Formula  Space group  Theory  Shear modulus [GPa]  Young's modulus [GPa]
InBeMgCuTe<sub>4</sub>  Pc  r2SCAN+rVV10  22  57